First-principles data

Within HSE06, a vacancy–hafnium defect pair (V<sub>La</sub>–Hf<sub>La</sub>) in hexagonal La<sub>2</sub>O<sub>3</sub> (charge -3, spin 1/2, about C1 symmetry, nucleus: La with 7 O at 2.33 to 2.75 Å, 6.8 Å from the atom with the most spin) (remark: not fully relaxed; probably depends on the cell's size; the isotropic part lacks core polarization) is found to have a smallest-magnitude principal value of the ¹³⁹La hyperfine tensor of 14.1 MHz, a principal ¹³⁹La hyperfine coupling of second-largest magnitude of 14.6 MHz and a lanthanum-139 principal hyperfine constant A<sub>zz</sub> (largest in magnitude) of 15.2 MHz.